Computed values

PBEsol run on zirconium-doped wurtzite ZnO (2.08% of the cation sites) with 2.08% compensating cation vacancies, stress-free, Zn46ZrO48 SQS supercell, one configuration (remark: not checked against measurements) finished: longitudinal acoustic velocity along c (open circuit) = 6.07 km s⁻¹
PBEsol run on zirconium-doped wurtzite ZnO (4.17% of the cation sites) with 4.17% compensating cation vacancies, stress-free, Zn44Zr2O48 SQS supercell, one configuration (remark: not checked against measurements; the gap is narrow, which makes responses unsure) finished: longitudinal acoustic velocity along c (open circuit) = 5.49 km s⁻¹
HSE06 run on wurtzite Al0.67Sc0.33N in which Hf replaces 8.33% of the cations and C replaces 8.33% of the anions, stress-free, Al28Sc16Hf4C4N44 SQS supercell, one configuration finished: longitudinal acoustic velocity along c (open circuit) = 7.69 km s⁻¹
r2SCAN run on wurtzite GaN co-doped with Li (8.33% of cation sites) and Ti (16.7% of cation sites), stress-free, Ga36Ti8Li4N48 SQS supercell, one configuration (remark: not checked against measurements) finished: longitudinal acoustic velocity along c (open circuit) = 7.55 km s⁻¹
PBEsol run on silicon-doped wurtzite Zn0.67Mg0.33O (2.08% of the cation sites) with 2.08% compensating cation vacancies, stress-free, Zn30Mg16SiO48 SQS supercell, one configuration (remark: not checked against measurements) finished: longitudinal acoustic velocity along c (open circuit) = 6.55 km s⁻¹
HSE06 run on indium-doped wurtzite ZnO (8.33% of the cation sites) with 4.17% compensating cation vacancies, stress-free, Zn42In4O48 SQS supercell, one configuration (remark: not checked against measurements) finished: longitudinal acoustic velocity along c (open circuit) = 5.71 km s⁻¹
PBEsol run on wurtzite GaN doped with 4.17% Fe on the cation sites, stress-free, Ga46Fe2N48 SQS supercell, one configuration (remark: not checked against measurements) finished: longitudinal acoustic velocity along c (open circuit) = 7.91 km s⁻¹
HSE06 run on w-AlN with 25% of the cation sites occupied by Mg and 25% by Hf (dopants in fully substituted c-axis columns), unstrained Al24Mg12Hf12N48 supercell finished: longitudinal acoustic velocity along c (open circuit) = 6.89 km s⁻¹
r2SCAN run on wurtzite BeO with Zn on 25% of the cation sites, stress-free, one quasi-random Be36Zn12O48 cell (remark: not checked against measurements) finished: longitudinal acoustic velocity along c (open circuit) = 9.64 km s⁻¹